Simulation summary

DFT (r2SCAN) run on Al5 Fe4 Zn1 [Pmmm, orthorhombic] finished: 11 component of the elastic stiffness tensor in Voigt notation = 246 GPa, 12 component of the elastic stiffness tensor in Voigt notation = 94.3 GPa, 13 component of the elastic stiffness tensor in Voigt notation = 59.9 GPa, 22 component of the elastic stiffness tensor in Voigt notation = 149 GPa, 23 component of the elastic stiffness tensor in Voigt notation = 106 GPa, 33 component of the elastic stiffness tensor in Voigt notation = 238 GPa
DFT (r2SCAN) run on Rb2TeF8 [Imm2] finished: avg. Bader charge (Rb) = 0.94 e, avg. Bader charge (Te) = 3.78 e, avg. Bader charge (F) = -0.71 e
DFT (r2SCAN) run on Ga2 La1 Ni1 Rh1 [P4/nmm, tetragonal] finished: imaginary part of the interband dielectric function at 3 eV = 10, imaginary part of the interband dielectric function at 5 eV = 6.1
r2SCAN+U+rVV10 shifted to the HSE06 gap run on Cl8 Co2 Cs3 K1 [P-3m1, trigonal] finished: ordinary refractive index at 589 nm = 1.63, refractive index n in the crystallographic c direction at λ = 589 nm = 1.67
DFT (r2SCAN) run on Mg4Pt7Si6 [Im-3m] finished: EFG tensor eigenvalue Vzz for Mg = 3.12 ×10²¹ V/m², magnesium electric field gradient (EFG) asymmetry parameter = 0.00, Mg quadrupolar coupling constant CQ (absolute value) = 15.0 MHz, maximum magnesium nuclear quadrupole resonance (NQR) frequency = 4.51 MHz, EFG tensor eigenvalue Vzz for Si = -0.50 ×10²¹ V/m², silicon electric field gradient (EFG) asymmetry parameter = 0.00
DFT (r2SCAN) run on Nd2 Sn1 Zn5 [Cmcm, orthorhombic] finished: resistivity–mean free path product along the worst axis = 62.6 ×10⁻¹⁶ Ω m²
r2SCAN+U run on Ba1 La1 Nb1 Ni1 O6 [P1, triclinic] finished: La quadrupolar coupling constant CQ (absolute value) = 49.9 MHz, maximum lanthanum nuclear quadrupole resonance (NQR) frequency = 10.7 MHz, EFG tensor eigenvalue Vzz for Ni = -0.33 ×10²¹ V/m², nickel electric field gradient (EFG) asymmetry parameter = 0.44, Ni quadrupolar coupling constant CQ (absolute value) = 1.27 MHz, maximum nickel nuclear quadrupole resonance (NQR) frequency = 0.657 MHz
hybrid DFT (HSE06) run on Ca1 Ni2 O4 [Pbcm, orthorhombic] finished: theoretical minimum direct band gap = 1.75 eV
GW (G0W0@r2SCAN) run on indium sesquitelluride [Imm2, orthorhombic] finished: theoretical minimum direct band gap = 1.17 eV, renormalisation factor Z at the valence-band maximum = 0.74, quasi-particle pole strength at the conduction band bottom = 0.78, theoretical band gap with SOC = 1.09 eV, theoretical min. direct gap (incl. SOC) = 1.09 eV; vs measured: In2Te3 (F-43m): smallest direct gap 1.14 eV (298 K); In2Te3 (sphalerite, F-43m): band gap 1.04 eV
DFT (r2SCAN) run on Al3 Pd1 Sr2 [R-3m, rhombohedral] finished: width of the hyperbolic frequency range = 0.00 eV, average imaginary part of the interband relative permittivity (800–2500 nm) = 34
DFT (r2SCAN) run on Ir3 Sr1 [R-3m, rhombohedral] finished: ε′(633 nm) = -8.3, imaginary part of the dielectric function at 633 nm = 31
DFT (r2SCAN) run on Sc2ZrP [Cmcm] finished: ΔHf = -0.89 eV per atom
DFT (r2SCAN) run on Ac1 Mg1 Pt1 Zn2 [Imm2, orthorhombic] finished: bare intraband plasma frequency ħω_p = 5.32 eV, lowest unscreened intraband plasma energy over electric-field directions = 4.81 eV, lowest volume plasmon energy Ep = 11.96 eV, −ε′/ε″ (633 nm) = 1.2, solar-weighted absorptance of an optically thick sample = 30 %, VLT (10 nm film) = 35 %
DFT (r2SCAN) run on Co3 Fe1 Ga2 [P4/mmm, tetragonal] finished: average Bader volume per Fe atom = 10.6 Å³, average Bader volume per Co atom = 11.9 Å³, average Bader volume per Ga atom = 11.7 Å³
r2SCAN+rVV10 run on MnGaAlSe4 [I-4] finished: Weiss temperature θW = -30 K
DFT (r2SCAN) run on Rh2 Sn1 Y1 [Fm-3m, cubic] finished: average Bader volume per Y atom = 13.2 Å³, average Bader volume per Rh atom = 20.1 Å³, average Bader volume per Sn atom = 18.9 Å³